Calculated properties

compound & symmetry & case & theory & remark & result \\
\hline
tetragonal Zn2PBr & I-42d, no. 122 & neutral Br vacancy defect, 32-atom host supercell & r2SCAN+rVV10 & doubtful & total magnetic moment per cell 0.111 μ_B; largest local spin magnetic moment μ_spin 0.003 μ_B \\
Mo2S2SeTe & - & As substituting for S (site 2 of 2) in a sheet, 12.5% As & PBEsol & doubtful: the moment doesn't fit the electron count, so bands are partly filled on this k-mesh & total magnetic moment per cell 0.774 μ_B; largest local spin magnetic moment μ_spin 0.079 μ_B \\
trigonal Zr2HfS4Se2 & P-3m1, no. 164 & As on the Se site, 1/8 substitution & r2SCAN+D3(BJ) & doubtful: the moment doesn't fit the electron count, so bands are partly filled on this k-mesh & total magnetic moment per cell 0.750 μ_B; largest local spin magnetic moment μ_spin 0.236 μ_B \\
orthorhombic barium metatitanate & Amm2, no. 38 & Cd on the Ti site, with 12.5% cadmium & PBEsol & doubtful: the moment doesn't fit the electron count, so bands are partly filled on this k-mesh & total magnetic moment per cell 0.513 μ_B; largest local spin magnetic moment μ_spin 0.036 μ_B \\
kieserite-type H2NiSeO5 & - & neutral H vacancy defect, 36-atom host supercell & PBEsol & - & total magnetic moment per cell 7.002 μ_B; largest local spin magnetic moment μ_spin 1.549 μ_B \\
ZrMn6GaSn5 & P-6m2 & neutral Sn interstitial, 39-atom cell & r2SCAN & doubtful & total magnetic moment per cell 59.44 μ_B \\
tetragonal germanium(IV) oxide & - & Ir on the Ge site, 1/16 substitution & r2SCAN & - & total magnetic moment per cell 1 μ_B; largest local spin magnetic moment μ_spin 0.534 μ_B \\
rhombohedral MnRb4Br6 & R-3c, no. 167 & neutral Br vacancy defect, 44-atom host supercell & r2SCAN & - & total magnetic moment per cell 19 μ_B; largest local spin magnetic moment μ_spin 4.636 μ_B \\
orthorhombic silver orthothiophosphate & Pmn21, no. 31 & I on the S site (site 2 of 3), 1/16 substitution & r2SCAN+rVV10 & - & total magnetic moment per cell 1 μ_B; largest local spin magnetic moment μ_spin 0.212 μ_B \\
theta-aluminum(III) oxide & C2/m, no. 12 & Ag on the Al site (6-fold site), 1/12 substitution & LAK & - & total magnetic moment per cell 2 μ_B; largest local spin magnetic moment μ_spin 0.794 μ_B \\
hexagonal CuBa2LiP2 & P-6m2, no. 187 & Cd on the Li site, 1/4 substitution & TASK & doubtful & total magnetic moment per cell 0.938 μ_B \\
LiHAlPO5 & P-1 & neutral Li-on-Al antisite (site 1 of 2), 36-atom cell & LDA & - & total magnetic moment per cell 2.001 μ_B; largest local spin magnetic moment μ_spin 0.158 μ_B \\
hexagonal BeNaSb & P63/mmc, no. 194 & Si on the Sb site, 1/8 substitution & r2SCAN & doubtful & total magnetic moment per cell 0.274 μ_B; largest local spin magnetic moment μ_spin 0.059 μ_B \\
SiP & P-3m1 & neutral P vacancy, 36-atom cell & LDA & doubtful & total magnetic moment per cell 0.280 μ_B; largest local spin magnetic moment μ_spin 0.049 μ_B \\
SnS2 & I41/amd & Na substituting for Sn, 1 in 8 & PBEsol & doubtful: the k-mesh, or the interpolation on it, may be too coarse & total magnetic moment per cell 0.333 μ_B; largest local spin magnetic moment μ_spin 0.076 μ_B \\
Sc2InGaO6 & R3 & neutral Sc vacancy (site 2 of 2), 40-atom cell & r2SCAN & - & total magnetic moment per cell 3 μ_B; largest local spin magnetic moment μ_spin 0.635 μ_B \\